* gas-phase oxidative addition Ru(chd)(CO)2 + NH3 → RuH(NH2)(chd)(CO)2, chd: 1,3-cyclohexadiene: transition-state theory with Eckart tunneling on PBE0-D3(BJ)//ωB97X-D3(BJ) (remark: the same calculation in ωB97M-V missed its lab check on rates; part of the path wasn't followed, so the barrier may be higher; may be far slower at low pressure) log10 of the bimolecular rate constant in cm³/(molecule·s) at 100 °C (high-pressure limit) -27.6, log10 of the bimolecular rate constant in cm³/(molecule·s) at 200 °C (high-pressure limit) -24.7, log10 of the bimolecular rate constant in cm³/(molecule·s) at 300 °C (high-pressure limit) -22.7, log10 of the bimolecular rate constant in cm³/(molecule·s) at 400 °C (high-pressure limit) -21.3
* gas-phase reaction Hf(MeCp)2(CH3)2 + SiH3NHSiH3 → Hf(N(SiH3)2)(MeCp)(CH3)2 + MeCpH, second reactant: a molecular model of an imide bridge; surface modeled: silicon nitride; MeCpH: 1-methylcyclopentadiene: transition-state theory with Eckart tunneling on PBE0-D3(BJ)//ωB97X-D3(BJ) (remark: not checked against measurements) log10 of the bimolecular rate constant in cm³/(molecule·s) at 100 °C (high-pressure limit) -32.6, log10 of the bimolecular rate constant in cm³/(molecule·s) at 200 °C (high-pressure limit) -29.3, log10 of the bimolecular rate constant in cm³/(molecule·s) at 300 °C (high-pressure limit) -27.0, log10 of the bimolecular rate constant in cm³/(molecule·s) at 400 °C (high-pressure limit) -25.4
* gas-phase reaction of NiCl2 with H2O giving the oxidative-addition product NiH(OH)Cl2: transition-state theory with Eckart tunneling on PW6B95-D3(BJ)//ωB97X-D3(BJ) (remark: the same calculation in ωB97M-V missed its lab check on rates; needs a change of spin, so may be far slower; may be far slower at low pressure; a path in another spin may be far faster) log₁₀ k_∞ at 100 °C (triplet PES, k_∞ in cm³ molec⁻¹ s⁻¹) -53.3, log₁₀ k_∞ at 200 °C (triplet PES, k_∞ in cm³ molec⁻¹ s⁻¹) -44.4, log₁₀ k_∞ at 300 °C (triplet PES, k_∞ in cm³ molec⁻¹ s⁻¹) -38.5, log₁₀ k_∞ at 400 °C (triplet PES, k_∞ in cm³ molec⁻¹ s⁻¹) -34.4
* gas-phase silylation Ni(acac)2 + SiH4 → Ni(SiH3)(acac) + Hacac, Hacac: acetylacetone (enol), acac: acetylacetonate: transition-state theory with Eckart tunneling on PBE0-D3(BJ)//ωB97X-D3(BJ) (ωB97X-V for some structures) (remark: not checked against measurements; a ground state's spin is unsure) log10 of the bimolecular rate constant in cm³/(molecule·s) at 100 °C (high-pressure limit) -31.1, log10 of the bimolecular rate constant in cm³/(molecule·s) at 200 °C (high-pressure limit) -27.3, log10 of the bimolecular rate constant in cm³/(molecule·s) at 300 °C (high-pressure limit) -24.7, log10 of the bimolecular rate constant in cm³/(molecule·s) at 400 °C (high-pressure limit) -22.9
* gas-phase protolysis CoCp(CO)2 + CH3OH → Co(CH3O)(CO)2 + CpH: transition-state theory with Eckart tunneling on PBE0-D3(BJ)//ωB97X-D3(BJ) (remark: the same calculation in ωB97M-V missed its lab check on rates; needs a change of spin, so may be far slower) log₁₀ k_∞ at 100 °C (triplet PES, k_∞ in cm³ molec⁻¹ s⁻¹) -28.3, log₁₀ k_∞ at 200 °C (triplet PES, k_∞ in cm³ molec⁻¹ s⁻¹) -25.1, log₁₀ k_∞ at 300 °C (triplet PES, k_∞ in cm³ molec⁻¹ s⁻¹) -23.0, log₁₀ k_∞ at 400 °C (triplet PES, k_∞ in cm³ molec⁻¹ s⁻¹) -21.5
* homogeneous gas reaction ScBr3 + SiH3 → ScBr2 + SiH3Br (abstraction route): transition-state theory with Eckart tunneling on PW6B95-D3(BJ)//ωB97X-D3(BJ) (remark: not checked against measurements; in ωB97M-V at 300 °C it's limited by the products' separation, so only an upper bound; overstated, as the saddle lies below the reactants) log10 of the bimolecular rate constant in cm³/(molecule·s) at 100 °C (high-pressure limit) -15.0, log10 of the bimolecular rate constant in cm³/(molecule·s) at 200 °C (high-pressure limit) -13.9, log10 of the bimolecular rate constant in cm³/(molecule·s) at 300 °C (high-pressure limit) -13.1, log10 of the bimolecular rate constant in cm³/(molecule·s) at 400 °C (high-pressure limit) -12.5
* protolysis reaction MoCl4(g) + (CH3)2NNH2(g) → Mo(CH3N(CH3)NH)Cl3(g) + HCl(g): transition-state theory with Eckart tunneling on PBE0-D3(BJ)//ωB97X-D3(BJ) (remark: the same calculation in ωB97M-V missed its lab check on rates; overstated, as the saddle lies below the reactants) log10 of the bimolecular rate constant in cm³/(molecule·s) at 100 °C (high-pressure limit) -11.3, log10 of the bimolecular rate constant in cm³/(molecule·s) at 200 °C (high-pressure limit) -12.1, log10 of the bimolecular rate constant in cm³/(molecule·s) at 300 °C (high-pressure limit) -12.5, log10 of the bimolecular rate constant in cm³/(molecule·s) at 400 °C (high-pressure limit) -12.8
* gas-phase oxidative addition Ru(C2H5)Cp(CO) + SiH2Cl2 → RuH(SiHCl2)(C2H5)Cp(CO): transition-state theory with Eckart tunneling on PW6B95-D3(BJ)//ωB97X-D3(BJ) (remark: the same calculation in ωB97M-V missed its lab check on rates; may be far slower at low pressure) log10 of the bimolecular rate constant in cm³/(molecule·s) at 100 °C (high-pressure limit) -20.1, log10 of the bimolecular rate constant in cm³/(molecule·s) at 200 °C (high-pressure limit) -19.0, log10 of the bimolecular rate constant in cm³/(molecule·s) at 300 °C (high-pressure limit) -18.3, log10 of the bimolecular rate constant in cm³/(molecule·s) at 400 °C (high-pressure limit) -17.8